Computed values

[B3LYP-D4/C-PCM with no outer waters] Pd(SO4)2(H2O)2²⁻ (aq), square planar, singlet, ligand bound by 2 sulfuryl O; ligand, in any protonation state: sulfate: bond distance between Pd and the ligand's sulfuryl O = 2.021 Å, Pd–O(water) bond distance = 2.065 Å